Simulation summary

* Al2 Se6 Zn3 (R3, no. 146): DFT-r2SCAN refractive index n⊥ for polarisation normal to c 2.397, refractive index for light polarized along the c axis 2.426